## tetragonal BiOSe (space group I4/mmm, no. 139)
r²SCAN+SOC results
remark: The undoped crystal's own electrons and holes change the coefficient by 10 μV/K or more up to 10¹⁹ per cm³ at 600 K and up to 10²⁰ at 900 K, and the second set's often at heavier doping and lower temperature too. Those values, of which some even have their sign reversed, hang on the gap, and on giving electrons and holes the same relaxation time. r2SCAN usually makes a gap too narrow. HSE06 gives these bands a gap of 0.86 eV
intrinsic Seebeck coefficient along the a axis at 300 K: -318 μV K⁻¹
intrinsic Seebeck coefficient along the a axis at 600 K: -184 μV K⁻¹
intrinsic Seebeck coefficient along the a axis at 900 K: -136 μV K⁻¹
thermopower S (undoped, c direction, 300 K): -641 μV K⁻¹
thermopower S (undoped, c direction, 600 K): -361 μV K⁻¹
thermopower S (undoped, c direction, 900 K): -276 μV K⁻¹

## hexagonal La3ZrSb5 (space group P63/mcm, no. 193)
r²SCAN+rVV10 results
average second-order on-site IFC of La atoms: 91 N/m
average second-order on-site IFC of Zr atoms: 141 N/m
average second-order on-site IFC of Sb atoms: 92 N/m

## orthorhombic Cs4Zn3F10 (space group Cmce, no. 64)
DFT (r2SCAN) results
single-axis rms displacement u_rms (Cs, 0 K): 0.046 Å
single-axis rms displacement u_rms (Zn, 0 K): 0.045 Å
single-axis rms displacement u_rms (F, 0 K): 0.071 Å

## tetragonal CuZn2GaTe4 (space group I-42m, no. 121), temperature: 300 K
r²SCAN+rVV10 results
lattice heat conductivity: 13 W/(m·K)
lattice thermal conductivity without isotope scattering: 13 W/(m·K)
lattice thermal conductivity including grain-boundary scattering (100 nm grains): 5.3 W/(m·K)
lattice thermal diffusivity: 9.1 mm²/s
C_V: 1.45 MJ/(m³ K)
specific-heat-weighted anharmonic phonon linewidth in percent of frequency: 0.99

## tetragonal Sc2Ti2O5Se2 (space group I4/mmm, no. 139)
DFT (r2SCAN) results
wavenumber of the highest-lying longitudinal polar phonon: 1018 cm⁻¹

## monoclinic BiInS2 (space group C2/m, no. 12)
HSE06+SOC results
intrinsic Seebeck coefficient along the direction of highest electrical conductivity at 300 K: 36 μV K⁻¹
intrinsic Seebeck coefficient along the direction of highest electrical conductivity at 600 K: 68 μV K⁻¹
intrinsic Seebeck coefficient along the direction of highest electrical conductivity at 900 K: 80 μV K⁻¹
300 K undoped thermopower along the axis of second-highest σ: -31 μV K⁻¹
600 K undoped thermopower along the axis of second-highest σ: -59 μV K⁻¹
900 K undoped thermopower along the axis of second-highest σ: -84 μV K⁻¹

## Mn2CoIn (space group Imm2)
DFT-PBEsol results
electrical resistivity at 300 K: 98.0 μΩ-cm

## MgZnSe2 (space group Pmn21), at 300 K
r²SCAN+rVV10 results
force from third-order IFCs as % of that from second-order IFCs at classical thermal displacements: 22
4ph percentage of the scattering rate of heat-carrying modes: 18
off-diagonal contribution to lattice thermal conductivity in percent: 1

## rhombohedral Co3Sb4O6F6 (space group R3, no. 146)
r²SCAN+U and HSE06 results
clamped-ion dielectric permittivity ε(∞): 3.41
ε_0 − ε_∞: 7.90
real part of the refractive index: 1.85
linear birefringence: 0.001
R (below E_g): 0.089
clamped-ion polarisability: 29.1 Å³ per formula unit

## monoclinic Be2Si2AsP3 (space group C2, no. 5)
DFT (r2SCAN) results
Froehlich coupling parameter of the electron polaron: 0.116
polaron binding energy E_pol (electron): 7.3 meV
electron effective mass including polaronic renormalisation: 0.38 m_0
hole Fröhlich coupling constant: 0.136
binding energy of the hole polaron: 8.6 meV
hole-polaron mass m_pol: 0.42 m_0

## monoclinic MoO3 (space group Pc, no. 7)
DFT (r2SCAN) results
max. EO coefficient r_ij: 37.5 pm/V
largest EO figure of merit n³r: 441 pm/V
maximum n³r/ε with ε along the applied field: 24.6 pm/V

## hexagonal WSi2 (space group P6222)
DFT (r2SCAN) results
specific heat capacity at 300 K: 0.270 J/g·K

## monoclinic Cu2In2SeS3 (space group C2, no. 5)
DFT (r2SCAN) results
single-axis rms displacement u_rms (Cu, 0 K): 0.055 Å
single-axis rms displacement u_rms (In, 0 K): 0.041 Å
single-axis rms displacement u_rms (Se, 0 K): 0.043 Å
single-axis rms displacement u_rms (S, 0 K): 0.051 Å

## monoclinic Sr2ZnUO6 (space group P21/c, no. 14)
DFT (r2SCAN) results
mean polar LO phonon energy: 56 meV

## monoclinic CoVS3 (space group P21/m, no. 11)
r²SCAN+rVV10 and HSE06 results
strongest IR peak position: 316 cm⁻¹
intensity of the strongest IR band: 206 km/mol
total IR intensity: 846 km/mol
wavenumber of the highest-lying longitudinal polar phonon: 418 cm⁻¹

## pyrochlore Ca2Sb2O7, holes in the valence band
HSE06+SOC results
Seebeck coefficient (1e+18 cm⁻³ doping, 300 K): 741 μV K⁻¹
Seebeck coefficient (1e+19 cm⁻³ doping, 300 K): 543 μV K⁻¹
Seebeck coefficient (1e+20 cm⁻³ doping, 300 K): 347 μV K⁻¹
Seebeck coefficient (1e+21 cm⁻³ doping, 300 K): 166 μV K⁻¹

## monoclinic Mg3WO6 (space group P21/c, no. 14), conduction-band electrons
HSE06+SOC results
maximum power factor per unit relaxation time (PF/τ) at 300 K: 11 ×10¹⁰ W/(m K² s)
maximum power factor per unit relaxation time (PF/τ) at 600 K: 18 ×10¹⁰ W/(m K² s)
maximum power factor per unit relaxation time (PF/τ) at 900 K: 19 ×10¹⁰ W/(m K² s)

## monoclinic Sb2O5 (space group C2/c, no. 15), conduction-band electrons
HSE06+SOC results
Seebeck coefficient (1e+18 cm⁻³ doping, 600 K): -414 μV K⁻¹
Seebeck coefficient (1e+19 cm⁻³ doping, 600 K): -223 μV K⁻¹
Seebeck coefficient (1e+20 cm⁻³ doping, 600 K): -76 μV K⁻¹

## hexagonal YNi2Al3 (space group P6/mmm, no. 191)
DFT (r2SCAN) results
average second-order on-site IFC of Y atoms: 110 N/m
average second-order on-site IFC of Ni atoms: 119 N/m
average second-order on-site IFC of Al atoms: 136 N/m

## triclinic Ba2As6O11 (space group P1, no. 1), holes in the valence band
HSE06+SOC results
Seebeck coefficient (1e+18 cm⁻³ doping, 600 K): 726 μV K⁻¹
Seebeck coefficient (1e+19 cm⁻³ doping, 600 K): 527 μV K⁻¹
Seebeck coefficient (1e+20 cm⁻³ doping, 600 K): 329 μV K⁻¹
Seebeck coefficient (1e+21 cm⁻³ doping, 600 K): 128 μV K⁻¹

## Sr2LaBiO6 (space group P21/c)
DFT (r2SCAN) results
Bi–O nearest-neighbor distance: 2.11 Å
La–O nearest-neighbor distance: 2.36 Å
Sr–O nearest-neighbor distance: 2.51 Å

## AcOCl (space group P4/nmm)
DFT (r2SCAN) results
mean vibrational wavenumber of the Ac sublattice: 106 cm⁻¹
mean vibrational wavenumber of the O sublattice: 365 cm⁻¹
mean vibrational wavenumber of the Cl sublattice: 146 cm⁻¹

## (H3O)2ZrF6 (space group C2/c), holes
HSE06+SOC results
remark: The holes are so heavy that they may hop rather than move in bands, which the calculation assumes
maximum power factor per unit relaxation time (PF/τ) at 300 K: 7.2 ×10¹⁰ W/(m K² s)
maximum power factor per unit relaxation time (PF/τ) at 600 K: 7.4 ×10¹⁰ W/(m K² s)
maximum power factor per unit relaxation time (PF/τ) at 900 K: 7.1 ×10¹⁰ W/(m K² s)

## rhombohedral InGa4Sb5 (space group R3m, no. 160), temperature: 600 K
r²SCAN+rVV10 results
force from third-order IFCs as % of that from second-order IFCs at classical thermal displacements: 24
4ph percentage of the scattering rate of heat-carrying modes: 32
off-diagonal contribution to lattice thermal conductivity in percent: 2

## orthorhombic BaZnGeSe4 (space group Ama2, no. 40)
r²SCAN and r²SCAN+rVV10 results
max. EO coefficient r_ij: 4.77 pm/V
largest EO figure of merit n³r: 64.8 pm/V
maximum n³r/ε with ε along the applied field: 7.32 pm/V

## orthorhombic CaIr2B2 (space group Fddd, no. 70), conduction-band electrons
HSE06+SOC results
Seebeck coefficient (1e+18 cm⁻³ doping, 600 K): 13 μV K⁻¹
Seebeck coefficient (1e+19 cm⁻³ doping, 600 K): 13 μV K⁻¹
Seebeck coefficient (1e+20 cm⁻³ doping, 600 K): 12 μV K⁻¹
Seebeck coefficient (1e+21 cm⁻³ doping, 600 K): 2 μV K⁻¹

## monoclinic Sr2PdZrO6 (space group P21/c, no. 14), holes in the valence band
HSE06+SOC results
Seebeck coefficient (1e+18 cm⁻³ doping, 300 K): 745 μV K⁻¹
Seebeck coefficient (1e+19 cm⁻³ doping, 300 K): 547 μV K⁻¹
Seebeck coefficient (1e+20 cm⁻³ doping, 300 K): 352 μV K⁻¹
Seebeck coefficient (1e+21 cm⁻³ doping, 300 K): 178 μV K⁻¹

## stibivanite (VSb2O5) (space group C2/c, no. 15), temperature: 300 K
r²SCAN+U results
force from third-order IFCs as % of that from second-order IFCs at classical thermal displacements: 15
4ph percentage of the scattering rate of heat-carrying modes: 19
off-diagonal contribution to lattice thermal conductivity in percent: 9

## CuInSiTe4 (space group I-4), holes
r²SCAN+SOC results
remark: The undoped crystal's own electrons and holes change the coefficient by 10 μV/K or more up to 10¹⁸ per cm³ at 900 K, and the second set's often at heavier doping and lower temperature too. Those values hang on the gap, and on giving electrons and holes the same relaxation time. r2SCAN usually makes a gap too narrow. HSE06 gives these bands a gap of 1.51 eV
Seebeck coefficient (1e+18 cm⁻³ doping, 300 K): 360 μV K⁻¹
Seebeck coefficient (1e+19 cm⁻³ doping, 300 K): 190 μV K⁻¹
Seebeck coefficient (1e+20 cm⁻³ doping, 300 K): 111 μV K⁻¹
Seebeck coefficient (1e+21 cm⁻³ doping, 300 K): 60 μV K⁻¹

## kawazulite (Bi2Te2Se), temperature: 300 K
r²SCAN+rVV10 results
median group velocity of heat-carrying phonons along the direction of lowest thermal conductivity: 0.90 km/s
median relaxation time of heat-carrying phonons along the lowest-κ direction: 88 ps

## tetragonal MgSnN2 (space group I-42d, no. 122)
DFT (r2SCAN) results
remark: signs depend on the cell's orientation
e14: 0.55 C/m2
e36: 0.64 C/m2

## tetragonal AgGaSiS4 (space group I-4, no. 82)
DFT (r2SCAN) results
average second-order on-site IFC of Ag atoms: 49 N/m
average second-order on-site IFC of Ga atoms: 179 N/m
average second-order on-site IFC of Si atoms: 299 N/m
average second-order on-site IFC of S atoms: 164 N/m